Computed values

MACE-MPA-0 (machine-learned potential) predicts that hexagonal LaF₃ (lanthanum fluoride) (P6₃/mmc, hexagonal) (+2% uniaxial strain along [0001]) has an energy relative to the unstrained cell of 3.497 meV/atom and a uniaxial stress, positive in tension of 3.871 GPa.
r2SCAN predicts that monoclinic Ba₂Si₃O₈ (dibarium trisilicate) (P2₁, monoclinic) (+0.75% biaxial strain in the (001) plane) has a lowest optical phonon at the zone centre (negative if imaginary) of 48.21 cm⁻¹, a mean electronic relative permittivity of 2.673 and a long-wavelength refractive index (mean over directions) of 1.635. In the lab, unstrained Ba2Si3O8 (P21/c) shows a refractive index of 1.62 (at 589 nm, least principal value).
LDA gives cubic HgMo₃ (Pm3̄n, cubic) a density of states within about 0.2 eV of the Fermi level of 0.522 states/eV per atom.
mBEEF predicts that tetragonal InTe₂Ti (P4/mmm, tetragonal) has a density of states within about 0.2 eV of the Fermi level of 0.388 states/eV per atom, a mean Fermi velocity of 6.430 10⁵ m/s, a spin polarisation near the Fermi level of 38.72 % and a largest spin moment on one atom of 1.640 μB.
TPSSh gives monoclinic GeSi₅ (P2/c, monoclinic) (+3% biaxial strain in the (001) plane, other dimensions held) a calculated band gap of 0.86 eV.
r2SCAN predicts that orthorhombic ordered SrS₀.₂Se₀.₈ (Immm, orthorhombic) has a calculated smallest direct gap of 2.832 eV.
LDA predicts that tetragonal Fe₃HfTa₂ (P4/mmm, tetragonal) has a density of states within about 0.2 eV of the Fermi level of 0.810 states/eV per atom, a spin polarisation near the Fermi level of 60.38 %, a shear modulus (Hill average) of 71.96 GPa, a Young's modulus (Hill average) of 195.9 GPa, an elastic constant C11 of 353.1 GPa and an elastic constant C12 of 181.9 GPa.
MS1 predicts that cubic CoMn (Pm3̄m, cubic) has a volume of 11.4 Å³ per atom.
r2SCAN predicts that tetragonal F₄Tl₂V (I4/mmm, tetragonal) (-1% biaxial strain in the (110) plane) has a strain normal to the (110) plane of 1.110 %.
r2SCAN predicts that cubic In₂OSr₆ (Fm3̄m, cubic) (+0.5% uniaxial strain along [111]) has a lattice constant a of 10.69 Å, a density of 4.195 g/cm³, a mean distance to the nearest neighbour of 2.842 Å, a shortest distance from Sr to its first shell of neighbours of 2.576 Å, a longest distance from Sr to its first shell of neighbours of 2.576 Å and a mean transverse strain of -0.090 %.
r2SCAN predicts that rhombohedral NbO₁₂Sb₆ (R3̄, rhombohedral) (on the lattice of NbBi6O12) has a mean distance to the nearest neighbour of 1.988 Å and a mean distance from the Sb site to its 7 nearest neighbours of 2.525 Å.
PBEsol gives orthorhombic Al₂Ga₃P₄Sb (Imm2, orthorhombic) (+4.5% biaxial strain in the (001) plane) a hole mass (harmonic mean over directions) of 0.215 m_e, an energy relative to the unstrained cell of 29.76 meV/atom and a mean in-plane stress, positive in tension of 4.676 GPa.